crystal & case & theory & remark & mean Born dynamical charge of lithium in the a direction [e] & ⟨Z*_bb⟩ of Li [e] & Born effective charge along c averaged over all Li ions [e] & mean Born dynamical charge of oxygen in the a direction [e] & ⟨Z*_bb⟩ of O [e] & Born effective charge along c averaged over all O ions [e] \\
\hline
rock-salt MgO with 2 Sc for Mg and 2 Li for Mg in 16 formula units & lowest arrangement found, stress-free, space group C2/m, pseudocubic axes a ≤ b ≤ c & PBEsol on r2SCAN+rVV10 geometries & not checked against measurements & 1.03 & 1.06 & 1.06 & -2.09 & -2.07 & -2.07 \\